Calculated properties

At the r2SCAN+rVV10 level, the reaction F* + H* → HF(g) (recombinative desorption) at two top atoms that face each other across a trough (Si-F and Si-H) on otherwise H-passivated Si(110) surface (lateral cell area of 1.25 nm²) shows a zero-point correction to the reaction energy (to the separated products) of -0.04 eV.